Simulation summary

DFT (LDA) run on Sc6FeSe2 [P-62m], (10-10) surface, 12.7 Å film finished: electronic DOS in a window of about ±0.2 eV centered on the Fermi energy = 1.027 states/eV per atom